Formula & Symmetry & Theory & Magnetization M [μB per atom] \\
\hline
RbNaO & P-62m & r2SCAN+rVV10 & 0.00 \\
InSn$_{2}$Cl$_{5}$ & Aea2 & r2SCAN+rVV10 & 0.00 \\